Calculated properties

1. BaOHCl (space group Pnma, No. 62): r²SCAN mean Bader basin volume (Ba) 24.6 Å³, mean Bader basin volume (O) 16.3 Å³, mean Bader basin volume (H) 2.4 Å³, mean Bader basin volume (Cl) 29.3 Å³
2. Pt2Pd5Cr (space group Pbam, No. 55): r²SCAN mean Bader basin volume (Cr) 10.0 Å³, mean Bader basin volume (Pd) 14.7 Å³, mean Bader basin volume (Pt) 17.5 Å³
3. orthorhombic CaHfO3 (space group Pnma): r²SCAN mean Bader basin volume (Ca) 11.7 Å³, mean Bader basin volume (Hf) 9.8 Å³, mean Bader basin volume (O) 14.0 Å³
4. IrSe2 (space group P-1): r²SCAN+rVV10 mean Bader basin volume (Ir) 16.6 Å³, mean Bader basin volume (Se) 23.8 Å³
5. SnGaY (space group I41md, No. 109): r²SCAN mean Bader basin volume (Y) 18.2 Å³, mean Bader basin volume (Ga) 23.9 Å³, mean Bader basin volume (Sn) 30.6 Å³
6. GaNiNb (space group F-43m, No. 216): r²SCAN mean Bader basin volume (Nb) 14.9 Å³, mean Bader basin volume (Ni) 15.5 Å³, mean Bader basin volume (Ga) 16.2 Å³
7. Zn2Ta2O7 (space group C2/c): r²SCAN mean Bader basin volume (Zn) 10.0 Å³, mean Bader basin volume (Ta) 10.6 Å³, mean Bader basin volume (O) 15.3 Å³
8. C12H8N4S4Zn (space group C2/c): r²SCAN+rVV10 mean Bader basin volume (Zn) 11.3 Å³, mean Bader basin volume (C) 10.4 Å³, mean Bader basin volume (N) 16.8 Å³, mean Bader basin volume (H) 6.3 Å³, mean Bader basin volume (S) 29.0 Å³
9. Ni5Cr3 (space group Cmmm, No. 65): r²SCAN mean Bader basin volume (Cr) 10.3 Å³, mean Bader basin volume (Ni) 12.0 Å³
10. InAuNi2 (space group Fm-3m, No. 225): r²SCAN mean Bader basin volume (Ni) 11.9 Å³, mean Bader basin volume (Au) 18.7 Å³, mean Bader basin volume (In) 14.9 Å³
11. Y2Pd4InSn (space group P-3m1): r²SCAN mean Bader basin volume (Y) 15.3 Å³, mean Bader basin volume (Pd) 21.9 Å³, mean Bader basin volume (In) 20.4 Å³, mean Bader basin volume (Sn) 22.6 Å³
12. Ca3Rh4Ge13 (space group Pm-3n): r²SCAN mean Bader basin volume (Ca) 13.0 Å³, mean Bader basin volume (Rh) 19.2 Å³, mean Bader basin volume (Ge) 19.3 Å³
13. C16H6S6 (space group C2/c, No. 15): r²SCAN+rVV10 mean Bader basin volume (C) 10.5 Å³, mean Bader basin volume (H) 6.5 Å³, mean Bader basin volume (S) 23.2 Å³
14. Co2S3O12 (space group P-1, No. 2): r²SCAN+U mean Bader basin volume (Co) 7.6 Å³, mean Bader basin volume (S) 3.4 Å³, mean Bader basin volume (O) 15.0 Å³
15. Nb7Sr6O21 (space group R-3, No. 148): r²SCAN mean Bader basin volume (Sr) 16.3 Å³, mean Bader basin volume (Nb) 9.5 Å³, mean Bader basin volume (O) 13.6 Å³
16. Th6Sb3AsP2 (space group C2/m, No. 12): r²SCAN+rVV10 mean Bader basin volume (Th) 24.3 Å³, mean Bader basin volume (Sb) 37.5 Å³, mean Bader basin volume (As) 30.0 Å³, mean Bader basin volume (P) 28.1 Å³
17. LaNiRhAsP (space group P4/nmm): r²SCAN mean Bader basin volume (La) 19.6 Å³, mean Bader basin volume (Ni) 12.7 Å³, mean Bader basin volume (Rh) 16.9 Å³, mean Bader basin volume (As) 17.9 Å³, mean Bader basin volume (P) 16.9 Å³
18. C5H5Cl2CuNO (space group P21/c, No. 14): r²SCAN+rVV10 mean Bader basin volume (N) 9.3 Å³, mean Bader basin volume (H) 5.8 Å³, mean Bader basin volume (Cu) 11.4 Å³, mean Bader basin volume (C) 10.8 Å³, mean Bader basin volume (O) 11.8 Å³, mean Bader basin volume (Cl) 31.3 Å³
19. In11MgBa (space group C2/m, No. 12): r²SCAN mean Bader basin volume (Ba) 30.7 Å³, mean Bader basin volume (Mg) 7.8 Å³, mean Bader basin volume (In) 29.1 Å³
20. Ru6ZrYB4 (space group Pmmm, No. 47): r²SCAN mean Bader basin volume (Y) 14.2 Å³, mean Bader basin volume (Zr) 13.7 Å³, mean Bader basin volume (Ru) 15.8 Å³, mean Bader basin volume (B) 7.8 Å³
21. Ga3AuCa (space group Cmcm, No. 63): r²SCAN mean Bader basin volume (Ca) 14.3 Å³, mean Bader basin volume (Au) 27.9 Å³, mean Bader basin volume (Ga) 18.9 Å³
22. Al7Pd4Ca3 (space group C2/m, No. 12): r²SCAN mean Bader basin volume (Ca) 13.3 Å³, mean Bader basin volume (Pd) 31.4 Å³, mean Bader basin volume (Al) 13.6 Å³
23. Pd3Eu (space group Pm-3m, No. 221): r²SCAN mean Bader basin volume (Eu) 15.8 Å³, mean Bader basin volume (Pd) 18.6 Å³
24. YAgO (space group P4/nmm): r²SCAN mean Bader basin volume (Ag) 27.2 Å³, mean Bader basin volume (Y) 14.2 Å³, mean Bader basin volume (O) 13.7 Å³
25. SnCu2S3 (space group Fdd2, No. 43): r²SCAN mean Bader basin volume (Cu) 13.8 Å³, mean Bader basin volume (Sn) 19.1 Å³, mean Bader basin volume (S) 24.4 Å³
26. Cs4HTeBr (space group I4mm, No. 107): r²SCAN+rVV10 mean Bader basin volume (Cs) 41.2 Å³, mean Bader basin volume (H) 15.8 Å³, mean Bader basin volume (Te) 65.0 Å³, mean Bader basin volume (Br) 51.5 Å³
27. Sn3InAu2 (space group Ibam, No. 72): r²SCAN mean Bader basin volume (Au) 26.6 Å³, mean Bader basin volume (In) 26.4 Å³, mean Bader basin volume (Sn) 25.4 Å³
28. K2AuOH (space group P21/m): r²SCAN mean Bader basin volume (K) 21.6 Å³, mean Bader basin volume (Au) 48.3 Å³, mean Bader basin volume (O) 20.6 Å³, mean Bader basin volume (H) 3.5 Å³
29. AgNiMg2 (space group P4/mmm, No. 123): r²SCAN mean Bader basin volume (Mg) 5.8 Å³, mean Bader basin volume (Ni) 25.0 Å³, mean Bader basin volume (Ag) 26.9 Å³
30. Al3RhCa2 (space group R-3m, No. 166): r²SCAN mean Bader basin volume (Ca) 13.7 Å³, mean Bader basin volume (Rh) 30.1 Å³, mean Bader basin volume (Al) 20.0 Å³
31. Ga3Mn2Cr4N3 (space group C2/c, No. 15): r²SCAN mean Bader basin volume (Cr) 9.7 Å³, mean Bader basin volume (Mn) 10.6 Å³, mean Bader basin volume (Ga) 17.3 Å³, mean Bader basin volume (N) 9.9 Å³
32. BiRbBr4 (space group C2/c, No. 15): r²SCAN+rVV10 mean Bader basin volume (Rb) 30.1 Å³, mean Bader basin volume (Bi) 22.2 Å³, mean Bader basin volume (Br) 41.6 Å³